Ir(111), with a quarter layer of O in fcc hollows (2×2), Cl atom (bonded to Al, and to Ir of the surface) of intact adsorbed AlMeCl2, coverage 0.98 per nm² / r2SCAN+rVV10 (remark: at best metastable, as a reacted form is lower) / r(Cl-Al) 2.30 Å / d(Cl–Ir_surf) 2.43 Å / height along the surface normal, measured from the adsorbate-free slab's topmost heavy atom 1.2 Å
hydroxylated monoclinic HfO2(001), with 7.6 bridging OH per nm², Cl atom (in AlCl2; bonded to Al) of the adsorbed product of the step O-H* + AlCl3 → O-AlCl2* + HCl, coverage 0.95 per nm² / r2SCAN+rVV10 (remark: the product may have lower forms) / r(Cl-Al) 2.14 Å / height along the surface normal, measured from the adsorbate-free slab's topmost heavy atom 2.7 Å
clean m-ZrO2(-111), Cl atom (bonded to Al, and to Zr of the surface; one of 2 alike) of intact adsorbed AlCl3, coverage 0.75 × 10¹⁴ cm⁻² / r2SCAN+rVV10 (remark: at best metastable, as a reacted form is lower) / r(Cl-Al) 2.20 Å / d(Cl–Zr_surf) 2.79 Å / height along the surface normal, measured from the adsorbate-free slab's topmost heavy atom 1.8 Å